Calculated properties

* CH3NdO7S [P43]: r2SCAN+rVV10 number of electrons in occupied 5d states per Nd atom 1.1, band center ε_5d − E_VBM of occupied Nd states -3.90 eV, number of electrons in occupied 1s states per H atom 0.5, band center ε_1s − E_VBM of occupied H states -6.14 eV, number of electrons in occupied 2p states per C atom 1.9, band center ε_2p − E_VBM of occupied C states -5.89 eV
* AuRh3Zr4 [Imm2]: r²SCAN reflectivity at 450 nm 48 %, reflectivity at 550 nm 53 %, reflectivity at 633 nm 55 %, reflectivity at 650 nm 55 %
* AgBrF5 [P-1]: HSE calculated band gap 2.5 eV
* La5MnPb3 [Pbcm]: r²SCAN DOS at the Fermi level 0.56 per eV per atom
* GePd6Pt [Cmmm]: r²SCAN DOS at the Fermi level 0.87 per eV per atom
* Rb6Ag2O [P63mc]: r²SCAN formation enthalpy -0.3 eV per atom
* AgCuF4 [I4/mcm]: r²SCAN volume 13 Å³ per atom
* KMnO4Rb2 [Imm2]: r2SCAN+U Nv at 300 K 9.9e+19 cm⁻³, separation of the two highest valence bands in the VBM spin channel 0.25 eV, E_VBM − E_VBM(opposite spin) 1.20 eV